Calculated properties

We ran rev-vdW-DF2 on the dissociation of adsorbed MoO2Br2 into adsorbed MoOBr2 and O on H-precovered Mo(110) (5.3 H atoms per nm²) (1.12 nm² surface supercell) (remark: this method missed its lab check on clean surfaces' barriers; it may split as it lands; the barrier may be too high, as the path starts above the reactants' lowest state) and found that its forward activation barrier from the adsorbed reactant is 0.63 eV.

We ran optB88-vdW//rev-vdW-DF2 on the reaction Ru(C2H5)Cp(CO)2* → Ru(C2H4)Cp(CO)2* + H* on Ru(10-11) (remark: the same calculation in rev-vdW-DF2 missed its lab check) and found that its forward activation barrier from the adsorbed reactant is 0.62 eV and its apparent activation energy relative to the gas-phase reactant is -2.54 eV.

We ran RPBE//rev-vdW-DF2 on NH2NH* dissociation to NHNH* + H* at the (111) surface of iridium and found that its forward activation barrier from the adsorbed reactant is 1.09 eV.

We ran RPBE//rev-vdW-DF2 on the reaction CO2* → CO* + O* on Rh(111) precovered with 9.9 CO per nm² (1.01 nm² cell) (remark: the barrier may be too high, as the path starts above the reactants' lowest state; the reactant is unbound in this method, so this means little) and found that its forward activation barrier from the adsorbed reactant is 1.95 eV.